crystal  space group  method  result
SrScGa2  P4/mmm  r2SCAN  plasma frequency 4.47 eV; rms Fermi velocity 6.08 ×10⁵ m/s; resistivity times mean free path 15.9 ×10⁻¹⁶ Ω m²; lowest plasma frequency 3.48 eV; highest plasma frequency 4.89 eV; resistivity times mean free path along best axis 13.4 ×10⁻¹⁶ Ω m²
Co2ZnSn  Fm-3m  r2SCAN  plasma frequency 4.53 eV; rms Fermi velocity 5.13 ×10⁵ m/s; resistivity times mean free path 13.2 ×10⁻¹⁶ Ω m²
Ca2AgZnN  P2_1/m  r2SCAN  plasma frequency 3.37 eV; rms Fermi velocity 5.17 ×10⁵ m/s; resistivity times mean free path 25.5 ×10⁻¹⁶ Ω m²; lowest plasma frequency 1.79 eV; highest plasma frequency 5.15 eV; resistivity times mean free path along best axis 12.5 ×10⁻¹⁶ Ω m²
Pd8InAl2  C2/m  r2SCAN  plasma frequency 5.36 eV; rms Fermi velocity 6.93 ×10⁵ m/s; resistivity times mean free path 12.5 ×10⁻¹⁶ Ω m²; lowest plasma frequency 5.00 eV; highest plasma frequency 5.96 eV; resistivity times mean free path along best axis 10.1 ×10⁻¹⁶ Ω m²
La4NiAu3  Pmm2  r2SCAN  plasma frequency 3.85 eV; rms Fermi velocity 4.25 ×10⁵ m/s; resistivity times mean free path 15.1 ×10⁻¹⁶ Ω m²; lowest plasma frequency 3.46 eV; highest plasma frequency 4.17 eV; resistivity times mean free path along best axis 13.8 ×10⁻¹⁶ Ω m²
LaMgZnGe2  I-4m2  r2SCAN  plasma frequency 4.76 eV; rms Fermi velocity 6.75 ×10⁵ m/s; resistivity times mean free path 15.7 ×10⁻¹⁶ Ω m²; lowest plasma frequency 3.45 eV; highest plasma frequency 6.64 eV; resistivity times mean free path along best axis 8.66 ×10⁻¹⁶ Ω m²
Ba9Sb3N2  P-3m1  r²SCAN+rVV10  plasma frequency 2.63 eV; rms Fermi velocity 4.40 ×10⁵ m/s; resistivity times mean free path 32.4 ×10⁻¹⁶ Ω m²; lowest plasma frequency 2.45 eV; highest plasma frequency 2.71 eV; resistivity times mean free path along best axis 29.9 ×10⁻¹⁶ Ω m²
Hf2Ru5InB2  P4/mbm  r2SCAN  plasma frequency 3.40 eV; rms Fermi velocity 3.11 ×10⁵ m/s; resistivity times mean free path 15.1 ×10⁻¹⁶ Ω m²; lowest plasma frequency 2.68 eV; highest plasma frequency 4.50 eV; resistivity times mean free path along best axis 9.48 ×10⁻¹⁶ Ω m²
Au8ZnAl2  P-1  r2SCAN  plasma frequency 5.68 eV; rms Fermi velocity 9.90 ×10⁵ m/s; resistivity times mean free path 16.1 ×10⁻¹⁶ Ω m²; lowest plasma frequency 5.13 eV; highest plasma frequency 6.11 eV; resistivity times mean free path along best axis 14.3 ×10⁻¹⁶ Ω m²
VCrC  P3m1  r2SCAN  plasma frequency 3.77 eV; rms Fermi velocity 3.19 ×10⁵ m/s; resistivity times mean free path 11.6 ×10⁻¹⁶ Ω m²; lowest plasma frequency 3.48 eV; highest plasma frequency 4.30 eV; resistivity times mean free path along best axis 9.32 ×10⁻¹⁶ Ω m²
Cu2Al  I4/mmm  r2SCAN  plasma frequency 7.78 eV; rms Fermi velocity 11.5 ×10⁵ m/s; resistivity times mean free path 9.59 ×10⁻¹⁶ Ω m²; lowest plasma frequency 6.51 eV; highest plasma frequency 8.34 eV; resistivity times mean free path along best axis 8.47 ×10⁻¹⁶ Ω m²
Ca3Y2ScTe6  C2/m  r²SCAN+rVV10  plasma frequency 3.53 eV; rms Fermi velocity 5.55 ×10⁵ m/s; resistivity times mean free path 23.0 ×10⁻¹⁶ Ω m²; lowest plasma frequency 2.84 eV; highest plasma frequency 3.95 eV; resistivity times mean free path along best axis 18.9 ×10⁻¹⁶ Ω m²
Ni3Sb2Se2  C2/m  r2SCAN  plasma frequency 3.53 eV; rms Fermi velocity 5.17 ×10⁵ m/s; resistivity times mean free path 22.2 ×10⁻¹⁶ Ω m²; lowest plasma frequency 2.87 eV; highest plasma frequency 4.01 eV; resistivity times mean free path along best axis 17.6 ×10⁻¹⁶ Ω m²
Mn5Ir  C2/m  r2SCAN  plasma frequency 3.57 eV; rms Fermi velocity 3.41 ×10⁵ m/s; resistivity times mean free path 13.7 ×10⁻¹⁶ Ω m²; lowest plasma frequency 2.51 eV; highest plasma frequency 4.69 eV; resistivity times mean free path along best axis 8.24 ×10⁻¹⁶ Ω m²
Ti3GaAl2  Cmmm  r2SCAN  plasma frequency 4.62 eV; rms Fermi velocity 4.26 ×10⁵ m/s; resistivity times mean free path 10.2 ×10⁻¹⁶ Ω m²; lowest plasma frequency 4.00 eV; highest plasma frequency 4.93 eV; resistivity times mean free path along best axis 9.04 ×10⁻¹⁶ Ω m²
YMgIn  P-62m  r2SCAN  plasma frequency 1.69 eV; rms Fermi velocity 4.69 ×10⁵ m/s; resistivity times mean free path 84.2 ×10⁻¹⁶ Ω m²; lowest plasma frequency 1.30 eV; highest plasma frequency 2.28 eV; resistivity times mean free path along best axis 48.3 ×10⁻¹⁶ Ω m²
Y4Ag3Au  P4/mmm  r2SCAN  plasma frequency 4.96 eV; rms Fermi velocity 6.43 ×10⁵ m/s; resistivity times mean free path 13.2 ×10⁻¹⁶ Ω m²; lowest plasma frequency 4.74 eV; highest plasma frequency 5.07 eV; resistivity times mean free path along best axis 12.4 ×10⁻¹⁶ Ω m²
La2CSe  R-3m  r2SCAN  plasma frequency 0.34 eV; rms Fermi velocity 2.15 ×10⁵ m/s; lowest plasma frequency 0.32 eV; highest plasma frequency 0.34 eV
La5Mg4Zn  P4/mmm  r2SCAN  plasma frequency 2.84 eV; rms Fermi velocity 3.39 ×10⁵ m/s; resistivity times mean free path 23.3 ×10⁻¹⁶ Ω m²; lowest plasma frequency 2.81 eV; highest plasma frequency 2.86 eV; resistivity times mean free path along best axis 22.6 ×10⁻¹⁶ Ω m²
Y2ScGe2  P4/mbm  r2SCAN  plasma frequency 2.50 eV; rms Fermi velocity 2.96 ×10⁵ m/s; resistivity times mean free path 25.8 ×10⁻¹⁶ Ω m²; lowest plasma frequency 1.78 eV; highest plasma frequency 2.80 eV; resistivity times mean free path along best axis 21.2 ×10⁻¹⁶ Ω m²
ZrMn2GeC  Cmcm  r2SCAN  plasma frequency 2.27 eV; rms Fermi velocity 2.57 ×10⁵ m/s; resistivity times mean free path 26.4 ×10⁻¹⁶ Ω m²; lowest plasma frequency 2.14 eV; highest plasma frequency 2.34 eV; resistivity times mean free path along best axis 23.3 ×10⁻¹⁶ Ω m²
CaLaAu2  P21/m  r2SCAN  plasma frequency 3.28 eV; rms Fermi velocity 3.89 ×10⁵ m/s; resistivity times mean free path 19.3 ×10⁻¹⁶ Ω m²; lowest plasma frequency 3.00 eV; highest plasma frequency 3.46 eV; resistivity times mean free path along best axis 17.1 ×10⁻¹⁶ Ω m²
U2NpZrN4  P2/m  r2SCAN  plasma frequency 2.11 eV; rms Fermi velocity 2.07 ×10⁵ m/s; resistivity times mean free path 24.7 ×10⁻¹⁶ Ω m²; lowest plasma frequency 1.68 eV; highest plasma frequency 2.50 eV; resistivity times mean free path along best axis 18.2 ×10⁻¹⁶ Ω m²
Sr2RuZnN  P4/mmm  r2SCAN  plasma frequency 4.73 eV; rms Fermi velocity 6.41 ×10⁵ m/s; resistivity times mean free path 14.6 ×10⁻¹⁶ Ω m²; lowest plasma frequency 3.61 eV; highest plasma frequency 6.40 eV; resistivity times mean free path along best axis 8.64 ×10⁻¹⁶ Ω m²
La4Pd12Au  Im-3m  r2SCAN  plasma frequency 3.58 eV; rms Fermi velocity 6.66 ×10⁵ m/s; resistivity times mean free path 26.4 ×10⁻¹⁶ Ω m²
AuSnP2  C2/m  r2SCAN  plasma frequency 5.97 eV; rms Fermi velocity 11.0 ×10⁵ m/s; resistivity times mean free path 15.7 ×10⁻¹⁶ Ω m²; lowest plasma frequency 4.46 eV; highest plasma frequency 7.18 eV; resistivity times mean free path along best axis 11.0 ×10⁻¹⁶ Ω m²
ScCuAs2  I4/mmm  r2SCAN  plasma frequency 5.20 eV; rms Fermi velocity 9.84 ×10⁵ m/s; resistivity times mean free path 20.3 ×10⁻¹⁶ Ω m²; lowest plasma frequency 1.50 eV; highest plasma frequency 6.28 eV; resistivity times mean free path along best axis 14.2 ×10⁻¹⁶ Ω m²
Li2AuTl  F-43m  r2SCAN  plasma frequency 7.16 eV; rms Fermi velocity 10.9 ×10⁵ m/s; resistivity times mean free path 10.6 ×10⁻¹⁶ Ω m²
Pd8CuBi2  C2/m  r2SCAN  plasma frequency 4.40 eV; rms Fermi velocity 5.12 ×10⁵ m/s; resistivity times mean free path 13.9 ×10⁻¹⁶ Ω m²; lowest plasma frequency 4.00 eV; highest plasma frequency 4.67 eV; resistivity times mean free path along best axis 12.9 ×10⁻¹⁶ Ω m²
LiYb3Cd2  P-3m1  r2SCAN  plasma frequency 3.44 eV; rms Fermi velocity 3.45 ×10⁵ m/s; resistivity times mean free path 15.9 ×10⁻¹⁶ Ω m²; lowest plasma frequency 3.39 eV; highest plasma frequency 3.54 eV; resistivity times mean free path along best axis 15.4 ×10⁻¹⁶ Ω m²
V2MoCr  R-3m  r2SCAN  plasma frequency 5.13 eV; rms Fermi velocity 4.19 ×10⁵ m/s; resistivity times mean free path 8.28 ×10⁻¹⁶ Ω m²; lowest plasma frequency 4.74 eV; highest plasma frequency 5.32 eV; resistivity times mean free path along best axis 7.60 ×10⁻¹⁶ Ω m²
Pd4PtCu  P2/m  r2SCAN  plasma frequency 5.32 eV; rms Fermi velocity 3.66 ×10⁵ m/s; resistivity times mean free path 7.84 ×10⁻¹⁶ Ω m²; lowest plasma frequency 4.29 eV; highest plasma frequency 5.87 eV; resistivity times mean free path along best axis 6.35 ×10⁻¹⁶ Ω m²